Calculated properties

When TiNbN2 (space group I41/amd) is calculated with r²SCAN, the density of states within about 0.2 eV of the Fermi level is 0.444 states/eV per atom.
We ran optB86b-vdW on a thin (001)-oriented layer of AgCu (thickness ~9 Å, Ir replacing the outermost Ag atoms) (remark: doubtful: the average over energy may be far from the value at the Fermi level itself, and can even change the other way) and found that its density of states within about 0.2 eV of the Fermi level is 0.652 states/eV per atom.
When tetragonal RuNiSi4 (space group P4/mmm, no. 123) is calculated with PBE, the density of states within about 0.2 eV of the Fermi level is 0.349 states/eV per atom.
We ran AM05 on orthorhombic ZrTa2C3 (space group Immm, no. 71) and found that its density of states within about 0.2 eV of the Fermi level is 0.291 states/eV per atom.
We ran vdW-DF2 on hexagonal Ge (space group P63/mmc, no. 194) and found that its density of states within about 0.2 eV of the Fermi level is 0.446 states/eV per atom and its mean Fermi velocity is 12.10 10⁵ m/s.
We ran LDA on a (0 1 0)-oriented orthorhombic HfTiSi4 surface (space group Amm2, no. 38) (3.6 Å thick) and found that its density of states within about 0.2 eV of the Fermi level is 0.941 states/eV per atom.
When a (1 0 0)-oriented tetragonal CaMnBi2 surface (space group P4/nmm, no. 129) (6.8 Å thick) is calculated with PBE (remark: not the ground state), the density of states within about 0.2 eV of the Fermi level is 0.678 states/eV per atom, the spin polarisation near the Fermi level is 0.54 % and the largest spin moment on one atom is 3.082 μB.
We ran PBEsol on a (1 1 1)-oriented L12 MnNi3 surface (space group Pm-3m, no. 221) (8.1 Å thick) and found that its density of states within about 0.2 eV of the Fermi level is 1.260 states/eV per atom, its spin polarisation near the Fermi level is -9.63 % and its largest spin moment on one atom is 3.402 μB.
When a (10-10)-oriented trigonal Ag3In surface (space group P-3m1, no. 164) (5.2 Å thick) is calculated with r²SCAN (remark: doubtful), the density of states within about 0.2 eV of the Fermi level is 0.346 states/eV per atom.
When the (111) surface of YSn3 (space group Pm-3m) (8.0 Å film) is calculated with PBEsol (remark: doubtful), the density of states within about 0.2 eV of the Fermi level is 0.355 states/eV per atom.
We ran PBEsol on rhombohedral ZrTiC2 (space group R-3m, no. 166) and found that its density of states within about 0.2 eV of the Fermi level is 0.154 states/eV per atom and its mean Fermi velocity is 5.495 10⁵ m/s.
When a (0001)-oriented hexagonal Cu3Sn surface (space group P63/mmc, no. 194) (8.4 Å thick) is calculated with revPBE+D3(BJ), the density of states within about 0.2 eV of the Fermi level is 0.275 states/eV per atom.
We ran PBEsol on monoclinic LiAg2 (space group P2/m, no. 10) and found that its density of states within about 0.2 eV of the Fermi level is 0.275 states/eV per atom, its shear modulus (Hill average) is 25.85 GPa and its Young's modulus (Hill average) is 68.80 GPa.
We ran PBEsol on dhcp Pd and found that its density of states within about 0.2 eV of the Fermi level is 2.181 states/eV per atom and its mean Fermi velocity is 2.292 10⁵ m/s.
We ran PBE on a two-dimensional structure of orthorhombic WMoTe4 (space group Pmn21, no. 31) (thickness of 2 layers) and found that its density of states within about 0.2 eV of the Fermi level is 0.235 states/eV per atom.
We ran PBEsol on a thin (110)-oriented layer of Hf2Au (thickness ~9 Å, Cu replacing the outermost Au atoms) and found that its density of states within about 0.2 eV of the Fermi level is 1.248 states/eV per atom.
When rhombohedral MnNiTe2 (space group R-3m, no. 166) is calculated with AM05 (remark: doubtful), the density of states within about 0.2 eV of the Fermi level is 0.524 states/eV per atom, the mean Fermi velocity is 4.292 10⁵ m/s, the spin polarisation near the Fermi level is 21.32 % and the largest spin moment on one atom is 3.769 μB.
We ran PBEsol on a (0 0 1)-oriented orthorhombic WMo2 surface (space group Fmmm, no. 69) (20.0 Å thick) and found that its density of states within about 0.2 eV of the Fermi level is 0.713 states/eV per atom.
We ran PBEsol on monoclinic Hf3ZrN4 (space group C2/m, no. 12) and found that its density of states within about 0.2 eV of the Fermi level is 0.305 states/eV per atom, its shear modulus (Hill average) is 167.6 GPa, its Young's modulus (Hill average) is 419.8 GPa, its Poisson's ratio (Hill average) is 0.252, its longitudinal speed of sound in a polycrystal is 6.400 km/s and its transverse speed of sound in a polycrystal is 3.684 km/s.
When a two-dimensional structure of monoclinic ZrPtS2Te2 (space group Pm, no. 6) (thickness of 2 layers) is calculated with PBE, the density of states within about 0.2 eV of the Fermi level is 0.262 states/eV per atom.
When a sheet of vulcanite (CuTe) (space group Pmmn) (1 layer) is calculated with PBE+D3(BJ) (remark: doubtful), the density of states within about 0.2 eV of the Fermi level is 0.322 states/eV per atom.
We ran PBE on a thin (100)-oriented layer of HfZrSi2 (thickness t ≈ 11 Å (ordered-cell indices), Sc substitution at the outermost Zr sites) and found that its density of states within about 0.2 eV of the Fermi level is 0.451 states/eV per atom.
When a thin (100)-oriented layer of CoCuAl (thickness ~7 Å, Ti replacing the outermost Al atoms) is calculated with PBE, the density of states within about 0.2 eV of the Fermi level is 0.799 states/eV per atom, the spin polarisation near the Fermi level is -27.14 % and the largest spin moment on one atom is 1.229 μB.
When the (001) surface of TaAl12 (space group Im-3) (7.7 Å film) is calculated with PBE, the density of states within about 0.2 eV of the Fermi level is 0.404 states/eV per atom.
We ran PBEsol on a (1 1 0)-oriented tetragonal CoAu surface (space group P4/mmm, no. 123) (9.8 Å thick) and found that its density of states within about 0.2 eV of the Fermi level is 1.478 states/eV per atom, its spin polarisation near the Fermi level is -80.36 % and its largest spin moment on one atom is 1.881 μB.
When the (110) surface of OsRuB4 (space group Pmm2) (7.3 Å film) is calculated with PBEsol, the density of states within about 0.2 eV of the Fermi level is 0.299 states/eV per atom.
We ran LDA on a (1 0 0)-oriented D022 TaAl3 surface (3.8 Å thick) (remark: doubtful) and found that its density of states within about 0.2 eV of the Fermi level is 1.012 states/eV per atom.
We ran LDA on a thin (010)-oriented layer of TiAl2 (thickness ~12 Å, Co replacing the outermost Al atoms) and found that its density of states within about 0.2 eV of the Fermi level is 0.962 states/eV per atom.
We ran LDA on a (1 0 0)-oriented monoclinic ZrTi2N3 surface (space group C2/m, no. 12) (6.5 Å thick) and found that its density of states within about 0.2 eV of the Fermi level is 0.418 states/eV per atom.
When a two-dimensional structure of rhombohedral NbSTe (space group R3m, no. 160) (thickness of 2 layers) is calculated with vdW-DF-C09, the density of states within about 0.2 eV of the Fermi level is 0.861 states/eV per atom.
We ran RPBE on a (0 0 1)-oriented rocksalt ZrN surface (9.2 Å thick) and found that its density of states within about 0.2 eV of the Fermi level is 0.429 states/eV per atom.
We ran LDA on YCuAs2 (space group P4/nmm) and found that its density of states within about 0.2 eV of the Fermi level is 0.249 states/eV per atom.